Computed values

DFT-HSE06 run on low quartz (SiO2), Mg_Si–V_O complex, charge +1, spin 1/2, about C1 symmetry, nucleus: O with 1 Si at 1.67 Å and 1 Mg at 1.96 Å, with the most spin (remark: HSE06, which gave the structure, may spread the hole too far) finished: ¹⁷O Fermi contact term = -44.9 MHz, ¹⁷O anisotropic hfi parameter (A∥ − a)/2 = -126 MHz, eQV_zz/h at the ¹⁷O nucleus = -14.0 MHz, electric field gradient asymmetry parameter = 0.52, Voronoi atomic spin population ρ = 0.838 electrons, PAW-sphere s spin population of the atom = 0.012 electrons